* Ba2MoWO8 (I-4, tetragonal): DFT (PBEsol) electron band mass 1.88 m_0
* InBr3 (C2/m), sheet, 1 layer: DFT (LDA) (remark: doubtful) electron band mass 0.73 m_0
* PbO (Pmn21, orthorhombic), atomically thin sheet, 3 monolayers: DFT (LDA) (remark: doubtful: the k-points may have missed a band edge, or a crossing of bands) electron band mass 0.26 m_0
* ScBiO2S (Cmcm, orthorhombic): DFT (PBEsol) electron band mass 0.54 m_0
* Al3InGa2P3As3 (Cm, monoclinic): DFT (PBEsol) electron band mass 0.11 m_0
* SnSSe (Cm, monoclinic): PBE+D3(BJ) (remark: doubtful) electron band mass 0.32 m_0
* TlPbI3 (Cmcm, orthorhombic): GLLB-SC electron band mass 0.40 m_0
* Sc2AlGaO6 (R3, rhombohedral): DFT (PBE) electron band mass 0.61 m_0